Computed values

compound, symmetry, case, functional, remark, result
A15 Mo3Al, -, "+2.25% biaxial strain in the (111) plane, other dimensions held", DFT-r2SCAN, "doubtful: the average over energy may be far from the value at the Fermi level itself, and can even change the other way", density of states within about 0.2 eV of the Fermi level 0.485 states/eV per atom
Ni2GaS4, #227, -, DFT-r2SCAN, -, density 4.548 g/cm³; mean distance to the nearest neighbour 2.315 Å; lattice constant a 9.730 Å; mean distance from the Ni site to its 6 nearest neighbours 2.319 Å
W2VS3Se3, Cm, -1.5% biaxial strain in the (100) plane, r2SCAN+D3(BJ), -, "density of states within about 0.2 eV of the Fermi level 0.376 states/eV per atom; energy relative to the unstrained cell 4.090 meV/atom; mean in-plane stress, positive in tension -2.248 GPa"
perovskite yttrium scandate, -, -, v2-sregTM, -, median energy of the optical transitions 8.317 eV
C24H15F6O8SbS8, #2, -, rVV10, -, shear modulus (Hill average) 6.96 GPa; Young's modulus (Hill average) 18.63 GPa; Poisson's ratio (Hill average) 0.338
YFe2, #227, -, PBEsol+DMFT, -, largest lasting moment of a d shell in the paramagnet 1.141 μB; largest instantaneous moment of a d shell 2.089 μB; mass enhancement of the quasiparticles 2.527
In2Al2STe3, #156, -, DFT (LDA), -, hole mass (harmonic mean over directions) 0.183 m_e
Pb3Hg2S4Te, #44, -, DFT-PBEsol, doubtful: it relaxed to a cell whose proportions differ from the given one's by over 8%, calculated smallest direct gap 0.856 eV